{"compound": "InRh8Ca3", "space_group": "Cm, #8", "system": "neutral calcium-on-rhodium antisite (site 4 of 4), 36-atom simulation cell, with respect to the elemental phases", "method": "MACE-MPA-0 (machine-learned potential)", "defect formation energy [eV]": 0.8}